{"formula": "As2Cu2Y", "sg": "P-3m1, #164", "xc": "MACE-MPA-0 (machine-learned potential)", "minimum optical phonon frequency ω_min at the Γ point (imaginary modes negative) [1/cm]": 68.47}